Computed values

| formula | space group | system | method | remark | result |
|---|---|---|---|---|---|
| Ti2Ag3AuGa2 | P4mm | - | TM | - | theoretical band gap 0.0 eV |
| YIr2O6 | P-31m | (11-20) surface, 5.2 Å film | MACE-MPA-0 (machine-learned potential) | not the ground state | surface energy σ 1.0 J/m² |
| Sc2NiAs | - | (010) film, about 9 Å thick (on the ordered crystal's own axes) | r2SCAN meta-GGA | doubtful: the cells may be in different spin or electronic states, so their differences needn't come from the stated change | workfunction 3.9 eV |
| MoTiS2Se2 | P3m1, trigonal | neutral point defect F_i, 24-atom cell | r2SCAN+D3(BJ) | doubtful: the cell, or its vacuum, may be too small for this result | density of electronic states g(E) within roughly 0.4 eV on either side of the Fermi level 0.209 states/eV per atom |
| Cu3KRb2P2 | R-3m, rhombohedral | - | r2SCAN meta-GGA | - | m_e* 0.49 m₀ |
| HfZrCN | P4mm | neutral Zr-on-Hf antisite (next to 1 C and 5 N), 48-atom cell | vdW-DF3-opt1 | - | density of electronic states g(E) within roughly 0.4 eV on either side of the Fermi level 0.242 states/eV per atom |
| Bi2BaO4 | R-3m, rhombohedral | freestanding sheet, 3 layers | TASK | - | hole effective mass (harmonic mean over directions) 0.810 m₀ |
| AsNO | Cc, monoclinic | - | r2SCAN meta-GGA | - | compression modulus 45 GPa |